cubic AlNiCuTi (F-43m)
functional: MS-B86bl
remark: doubtful: it includes the strain energy of another functional's geometry
mixing enthalpy with respect to Fm-3m TiCu2Al and Fm-3m TiNi2Al: -10.81 meV/atom